Calculations on a surface O atom (bonded to 2 Hf, and to Zr of the adsorbate; 0.1 Å above the adsorbate-free surface's top heavy atom) beside intact adsorbed ZrCp(NMe2)3 on bare monoclinic HfO2(-111) (coverage 0.76 per nm²) with r²SCAN+rVV10 yield a min. O-Hf bond distance of 2.06 Å, a longest O–Hf bond length of 2.17 Å and a r(O_surf–Zr_ads) of 2.20 Å.